Compound, System, Method, Remark, Result
α-cristobalite SiO2(101) with 4.9 single Si-OH groups per nm², "reaction Hf-O-H* + Hf(NMe2)4 → Hf-O-Hf(NMe2)3* + HNMe2 (next cycle's ligand exchange; following O-H* + HfCl4 → O-HfCl3* + HCl and then O-HfCl3* + H2O → O-HfCl2(OH)* + HCl and then O-HfCl2(OH)* + H2O → O-HfCl(OH)2* + HCl and then O-HfCl(OH)2* + H2O → O-Hf(OH)3* + HCl; the grafted Hf is bonded to one O and one OH of the surface), 1.63 nm² cell", rev-vdW-DF2//r²SCAN+rVV10, r2SCAN+rVV10 missed its lab check on barriers; a lower path may exist; other bonds change too, "activation barrier (from the adsorbed state) 0.23 eV; transition-state energy (relative to the separated reactants) -1.60 eV; reverse barrier (from the adsorbed products) 1.04 eV; overall barrier (largest rise from any state to a later one, desorption included) 1.28 eV"
Si(100)-(2×1):H with one H on each dimer atom, "etch step (*Si)2(*SiH)SiH + H2O(g) → (*Si)2(*SiH)Si(OH) + H2(g) (H2O replacing H), 1.18 nm² cell", ωB97M-V//r²SCAN+rVV10, r2SCAN+rVV10 missed its lab check on barriers, "activation barrier (from the adsorbed state) 1.81 eV; transition-state energy (relative to the separated reactants) 1.55 eV; reverse barrier (from the adsorbed products) 2.17 eV; overall barrier (largest rise from any state to a later one, desorption included) 1.81 eV"
Si(001)-(2×1)-Cl surface, "reaction Si2H6(g) + Cl* → SiH3* + SiH3Cl(g) (exchange with a surface group; the two bonds swap partners) at a surface Ge atom next to Ge, 2.36 nm² cell", r²SCAN+rVV10, not checked against measurements, activation barrier (from the adsorbed state) 2.08 eV; transition-state energy (relative to the separated reactants) 1.87 eV; reverse barrier (from the adsorbed products) 2.45 eV